With LAK, we obtain for CsPbO6I (P312) a calculated min. direct gap of 2.066 eV.

Calculations on tetragonal ordered Sc0.5In0.5N (P4/nmm) with r2SCAN meta-GGA yield an atomic volume of 12 Å^3/atom.

With DFT-LDA, we obtain for BaCu4As2 (Cmmm) (at 5 GPa) a density of states N(E) averaged over approximately E_F ± 0.2 eV of 0.370 states/eV per atom.

With PET-OMat-S+D3(BJ) (machine-learned potential), we obtain for half-Heusler ZrRhBi an atomic volume of 22 Å^3/atom.

Calculations on monoclinic Sc2GaN3 (C2/m) with DD-r²SCANH yield a calculated band gap of 1.7 eV.

With DFT (PBEsol), we obtain for BaHCl (P4/nmm) a calculated band gap of 3.0 eV.

Calculations on tetragonal Mg2ZrIn (P4/mmm) with TM yield a formation energy of 0.0 eV atom⁻¹.

With LDA (VWN), we obtain for hexagonal Mn3Ge (P63/mmc) (-2.25% uniaxial deformation along [0001]) a net magnetic moment μ of 1.5 μB/atom. In experiments on unstrained Mn3Ge (D0_22, I4/mmm), the saturation moment per atom is 0.23 μB (298 K, composition Mn3.4Ge).